Simulation summary

VNbI6 (P-31m, no. 162), uniaxially strained by +1.5% along [11-20], zero transverse strain / rev-vdW-DF2 / net magnetization 0.28 μB per atom
MnLiAs (P4/nmm, no. 129) / rSCAN / net magnetization 0.00 μB per atom
TiPtNiRu (F-43m, no. 216) / optB88-vdW+SOC / net magnetization 0.12 μB per atom
WMn3O6 (R-3, no. 148), uniaxial strain ∥ [11-20]: -1% / LDA+U+SOC (remark: not the ground state) / net magnetization 1.50 μB per atom
ZnMnF4 (P2_12_12, no. 18) / PBEsol / net magnetization 0.83 μB per atom
Pd2Co3Fe3 (P4mm, no. 99) / TM / net magnetization 1.78 μB per atom
Co7Mn (Fm-3m, no. 225) / PBEsol / net magnetization 1.46 μB per atom
MnLaSbO6 (P312, no. 149) / PBEsol+U / net magnetization 0.33 μB per atom
AlCr2Ta2C3 (P6_3/mmc, no. 194), under biaxial strain of -0.5% in the (0001) plane / PBEsol / net magnetization 0.14 μB per atom
CrMgRbCsH6 (P3m1, no. 156), AFM, alternating (10-10) planes / PBEsol+SOC / net magnetization 0.00 μB per atom
anti-ThCr2Si2-type BiGd2O2 / PBEsol / net magnetization 2.79 μB per atom
Cr2BaO5 (Pmmn, no. 59), uniaxial strain ∥ [001]: +3% / AK13 / net magnetization 0.00 μB per atom
NiRh3 (R-3m, no. 166) / LDA / net magnetization 0.14 μB per atom
TiV3Mn4 (Fmmm) / r2SCAN (remark: doubtful) / net magnetization 0.09 μB per atom
BiInCuCo3 (P3m1, no. 156) / AM05 / net magnetization 0.17 μB per atom
PbCo2Nb (Fm-3m, no. 225) / rMGGAC / net magnetization 0.75 μB per atom
Fe2LaSi2N (Cmmm, no. 65) / r2SCAN-L (remark: not the ground state) / net magnetization 0.00 μB per atom
Fe3Pt2Ni (C2/m), at 9 GPa / HSE06 / net magnetization 1.80 μB per atom
WCoCu4 (F-43m) / PBEsol / net magnetization 0.12 μB per atom
Co2UGe2 (I4/mmm, no. 139), under biaxial strain of +2.4% in the (001) plane / PBEsol (remark: doubtful) / net magnetization 0.58 μB per atom
Ag3V (I4/mmm, no. 139) / PBEsol (remark: not the ground state) / net magnetization 0.68 μB per atom
GaZnCo2Pt2Hf2 (P-4m2, no. 115), uniaxial strain ∥ [110]: +2.25% / optB88-vdW / net magnetization 0.22 μB per atom
Ti5Co4Nb (P4/mmm, no. 123) / PBEsol+SOC (remark: doubtful) / net magnetization 0.00 μB per atom
MoVCrN3 (P3m1, no. 156), lattice fixed to that of CrVZrN3 / SOGGA11 (remark: doubtful) / net magnetization 0.22 μB per atom